Calculated properties

| Crystal | Space group | Method | Remark | ω_max(Γ) [cm-1] |
|---|---|---|---|---|
| BaBiPO6 | P312, trigonal | PBEsol | without LO-TO splitting | 694 |